compound & symmetry & case & functional & remark & result & experiment \\
\hline
S$_2$Sb$_2$Se & - & freestanding sheet & HSE06@PBE & doubtful & ionization potential (IP) 5.59 eV & - \\
gold(III) oxide(010) surface & Fdd2 & 6.4 Å film & r2SCAN & - & E$_{surf}$ 1.41 J m-2 & - \\
BiP$_4$SbSn$_2$Sr$_4$ & Fmm2 & Sr-site Ca (CaSr) (next to 5 P and 1 Sn), 1 in 8 & PBE+D3 & doubtful: it includes the strain energy of another functional's geometry & energy of substitution 0.11 eV & - \\
zirconium carbosulfide MAX phase & P6$_3$/mmc & neutral C vacancy (VC), 32-atom cell & optB88-vdW & doubtful & DOS within ~0.4 eV of E$_F$ 0.360 states/eV per atom & - \\
ordered Ge$_{0.5}$Si$_{0.5}$O$_2$(001) surface & P-42$_1$m & 5.6 Å film & PET-OMat-S (machine-learned potential) & - & E$_{surf}$ 0.75 J m-2 & - \\
ScGaO3 & Cm & Hg substituting for Sc (6-fold site), 1 in 6 & PBE & - & computed widest DOS gap near the Fermi level E$_F$ 2.208 eV; computed occupied-unoccupied gap 0.082 eV & - \\
low cristobalite (silica) & - & (001) surface plane, 7.1 Å film & PBE & - & electron affinity χ 4.50 eV & SiO2 (phase not stated): electron affinity = 0.9 eV \\
Mg$_2$O$_3$Zn & I4/mmm & - & PBE0@PBE & - & computed smallest direct gap 5.777 eV & - \\
A-type yttrium oxide(11-20) surface & - & 7.3 Å film & PBE & - & electron affinity χ 1.65 eV & Y2O3 (Ia-3): electron affinity = 1.84 eV \\
CuAu-ordered In$_{0.5}$Ga$_{0.5}$Sb & - & - & PBE & - & unit cell dimension a 4.535 Å; c-axis lattice parameter 6.466 Å & - \\
Sc2In3AlN6 & Pm & - & PBEsol & - & computed widest DOS gap near the Fermi level E$_F$ 1.712 eV; computed occupied-unoccupied gap 1.712 eV & - \\
L12 AuCu$_3$(111) surface & - & 6.5 Å film & PBE & doubtful: the k-mesh, or the interpolation on it, may be too coarse & DOS within ~0.2 eV of E$_F$ 0.508 states/eV per atom & - \\
SSnTe & P3m1 & freestanding sheet, 1 layer & PBEsol+D3(BJ)+SOC & - & DOS within ~0.2 eV of E$_F$ 0.350 states/eV per atom & - \\
CoMnP(010) surface & Pnma & 5.1 Å film & PBEsol & - & net spin moment 1.01 μB/atom & - \\
TiIrSi2 & P21/m & - & WC & - & DOS within ~0.4 eV of E$_F$ 0.550 states/eV per atom & - \\
Ir$_3$V(100) surface & I4/mmm & 7.6 Å film & optB88-vdW & doubtful: it includes the strain energy of another functional's geometry & E$_{surf}$ 3.48 J m-2 & - \\
Hf2SnGeO8 & Immm & - & PBE & - & conduction-band effective mass 0.32 m0 & - \\
GaAlPSb & - & (11-20) film, about 8 Å thick (on the ordered crystal's own axes) & PBE+D3(BJ) & - & ionization potential (IP) 5.06 eV & - \\
Fe2Ni & P-3m1 & (10-10) surface, 7.0 Å film & PBE & - & DOS within ~0.2 eV of E$_F$ 0.930 states/eV per atom; electron spin polarization in an energy window around E$_F$ -44.92 %; highest spin moment of any atom 2.789 μB & - \\
BiSbS3 & - & Si substituting for Bi in a sheet, 1 in 4 & PBE & - & unit cell dimension a 4.002 Å; lattice constant b 7.079 Å; vertical distance between the top and bottom atoms 6.543 Å; average distance from the dopant site to its 6 nearest neighbors 3.041 Å; ΔA$_{atom}$/A$_{atom}$ 3.068 % & - \\
NbOSe & P63mc & - & PBE+D3(BJ) & - & atomic volume 16.5 A^3/atom & - \\
GeO$_4$Pb(010) surface & Cmmm & 13.7 Å film & PBE & - & electron affinity χ 7.31 eV & - \\
rock-salt ZnO & Fm-3m & (110) surface, 7.7 Å film & PBE & - & average nearest-neighbour interatomic distance 2.087 Å; slab thickness d between the centres of the outermost atoms 6.003 Å; closest atom–atom distance 2.063 Å & - \\
pyrite-type OsS2 & Pa-3 & (001) surface, 5.7 Å film & PBE & - & average nearest-neighbour interatomic distance 2.284 Å; slab thickness d between the centres of the outermost atoms 4.120 Å; closest atom–atom distance 2.268 Å & - \\